InGaZnO4 in a low-density amorphous state at 5.53 g/cm³, In atom (neighbours O at 2.05, 2.11 and 2.18 Å; nearest metal Zn at 3.30 Å; 2.51 Å from the defect) with the most spin in its sphere at an O vacancy holding one H (charge 0; as H on metal; the missing O was bonded to 3 In and 1 Ga; nearest metals Ga at 1.9 Å, In at 2.3 Å, In at 2.5 Å, In at 2.8 Å and In at 2.9 Å)
functional: LAK on r²SCAN geometries
remark: a learned potential made the glass; this form is never the stable one in HSE06
integrated s spin density within the atom's PAW sphere: 0.183 electrons
l = 1 projected spin population in the atom's PAW augmentation sphere: 0.112 electrons
l = 2 spin population in the atom's PAW augmentation sphere: -0.011 electrons